Compound	Symmetry	Method	Theoretical band gap Eg [eV]
CmPS3	#121	r²SCAN+rVV10	1.24